CdZnO2 (R3m), neutral O vacancy (next to 1 Cd and 3 Zn), 28-atom cell; GGA-PBEsol; average outward breathing displacement of the defect's nearest neighbours: -0.014 Å; maximum displacement of a host atom from its unrelaxed position: 0.449 Å
TiPdSi₂ (titanium palladium silicide) (P2₁/m), (010) face, 7.0 Å film; rev-vdW-DF2; workfunction: 4.69 eV
ordered W₀.₅Mo₀.₅GeSi (Amm2); PET-OMat-S (machine-learned potential); bulk elastic modulus: 181 GPa
ordered Li₄Si₀.₅Ge₀.₅O₄ (Amm2); DFT-LDA; excess enthalpy over a mechanical mixture of Cmcm Li₄GeO₄ and Cmcm Li₄SiO₄: 1.896 meV atom⁻¹
BaZrAl4Ge4 (P2/m); GGA-PBE; average bond length from Ge to its 4 closest atoms: 2.587 Å
rhombohedral tungsten disulphide, 2D sheet, 1 layer; DFT-LDA; EA: 4.04 eV
tetragonal yttrium dicarbide (I4/mmm); r²SCAN; DOS near E_F (about ±0.4 eV): 0.257 states/eV per atom
hexagonal cadmium telluride, (112̄0) face, 6.9 Å film; optB88-vdW; VBM depth below vacuum: 5.61 eV; vs experimental value: CdTe (F-43m): ionisation energy 5.7 eV
Ca-Au-Pb compound Ca₂Au₂Pb (P4/mbm), (100) face, 3.9 Å film; PBE+D3 (remark: doubtful); DOS near E_F (about ±0.2 eV): 0.536 states/eV per atom
LaY2LuO6 (P3m1), neutral La-on-Y antisite (4-fold site), 30-atom cell, from the pure elements; GGA-PBEsol; defect formation energy: 0.56 eV
lithium metagermanate (Li₂GeO₃) (Cmc2₁), (100) face, 9.6 Å film; WC (remark: doubtful: it includes the strain energy of another functional's geometry); γ_surf: 0.69 J m⁻²
GeC₇ (P4̄3m), Si(Ge) defect, 1 in 8; GGA-PBE; theoretical maximum bandgap in the neighbourhood of the Fermi energy: 2.439 eV; theoretical ε(lowest unoccupied) − ε(highest occupied): 2.439 eV
TaSnSe₄ (tantalum tin selenide) (P2/m), 2D sheet, 4 layers; r2SCAN+rVV10; DOS at E_F: 0.441 states/eV per atom
Ni3Zn2Al (P4/mmm), (101) surface, 5.3 Å film; GGA-PBE; DOS near E_F (about ±0.2 eV): 0.535 states/eV per atom
Zn₂CdF₂Br₄ (I4/mmm); HSE (remark: doubtful: it includes the strain energy of another functional's geometry); excess enthalpy over a mechanical mixture of I4/mmm Cd₃F₂Br₄ and I4/mmm Zn₃F₂Br₄: -7.292 meV atom⁻¹
calcium orthoplumbate (Ca₂PbO₄) (Pbam), neutral V(Pb) defect, 28-atom cell; r²SCAN; net spin magnetisation per cell: 4.001 μ_B; maximum spin magnetic moment on a single atom: 0.693 μ_B